{"formula": "CaFeNiSi2", "sg": "I-4m2, No. 119", "case": "(100) facet, 9.7 Å thick layer", "xc": "PET-OMat-S (machine-learned potential)", "γ_surf [J m⁻²]": 1.58}
{"formula": "Ta4W2Mo3", "sg": "P-3m1, No. 164", "case": "(10-10) facet, 7.8 Å thick layer", "xc": "EAM (force field)", "γ_surf [J m⁻²]": 2.59}
{"formula": "NiAs-type BaO", "case": "(11-20) facet, 15.0 Å thick layer", "xc": "optB86b-vdW", "remark": "doubtful: it includes the strain energy of another functional's geometry", "γ_surf [J m⁻²]": 0.82}
{"formula": "V5MoFe4", "sg": "P4/mmm, No. 123", "case": "(110) facet, 6.2 Å thick layer", "xc": "DFT (PBEsol)", "γ_surf [J m⁻²]": 2.73}
{"formula": "VSn2", "sg": "P6422", "case": "(11-20) surface, 11.3 Å film", "xc": "HSE06 hybrid DFT", "remark": "doubtful: it includes the strain energy of another functional's geometry", "γ_surf [J m⁻²]": 0.35}
{"formula": "CoCu3", "sg": "P-6m2, No. 187", "case": "(11-20) facet, 6.2 Å thick layer", "xc": "r2SCAN meta-GGA", "γ_surf [J m⁻²]": 1.94}
{"formula": "U2O2Te", "sg": "I4/mmm, No. 139", "case": "(101) facet, 7.4 Å thick layer", "xc": "DFT (PBEsol)", "γ_surf [J m⁻²]": 1.17}
{"formula": "Ba2Zn2O2SeTe", "sg": "P3m1, No. 156", "case": "(11-20) facet, 10.5 Å thick layer", "xc": "r2SCAN+D3(BJ)-ATM", "γ_surf [J m⁻²]": 0.54}